r²SCAN ΔSCF gives a Zn atom (neighbours O at 1.87, 1.90 and 1.95 Å; nearest metal Ga at 3.21 Å) in low-density a-InGaZnO4 (ρ = 4.75 g/cm³) (quenched structure 4, no defects) (remark: not checked against measurements; a learned potential made the glass) a Zn 2p core-level binding energy shift relative to the Zn average in the defect-free film of 0.43 eV.